Simulation summary

* α-Al2O3, C_O–H_i pair, charge +3, atom: Al with 5 O at 1.79 to 1.92 Å and 1 H at 1.82 Å, 1.8 Å from the defect: PBEsol ΔSCF on r2SCAN geometries (remark: such values missed their lab check, which had only other elements) Al 2p XPS chemical shift relative to the defect-free host 1.42 eV
* wurtzite AlN (P63mc), Ti on Al's site, charge +1, atom: Al with 4 N at 1.88 to 1.92 Å, 3.1 Å from the defect: HSE06 ΔSCF on r2SCAN geometries (remark: such values missed their lab check, which had only other elements) Al 2p XPS chemical shift relative to the defect-free host 0.58 eV